Sn₄S₅Se₃, freestanding sheet by DFT-PBEsol (remark: doubtful) → electron affinity χ 5.35 eV
MgCdSe2 (space group P63mc), (10-10) surface, 7.5 Å film by HSE06@PBE → electron affinity χ 4.17 eV